First-principles data

Compound, Space group, Functional, Remark, Formation energy [eV/atom]
Cs2SiCl5Br, I4mm, r2SCAN, -, -1.8
In2STe2, I41md, HSE06, -, -0.5
zirconium titanium tantalum silicide (ZrTi3Ta4Si4), I4mm, HSE06, -, -0.6
InGa5PBi5, Pmm2, HSE06, doubtful: it includes the strain energy of another functional's geometry, -0.1
Ge2TeS2, Cc, PBEsol, -, -0.1
Na2AlGaS3Te, P1, MACE-MPA-0 (machine-learned potential), -, -1.0
intermetallic CaAuZn2Sn, I4mm, r²SCAN+SOC, -, -0.5
AlGeSb, P-3m1, PBEsol, -, 0.1
In2Ga2S5Se, C2, r2SCAN, -, -0.7
ZrSi3CGe3, Amm2, HSE06, -, 0.2
magnesium cobalt nickel oxide (Mg4CoNiO6), C2/m, PBEsol, -, -2.0
sodium silver titanium fluoride (NaAg2TiF7), Cm, PBEsol, -, -2.4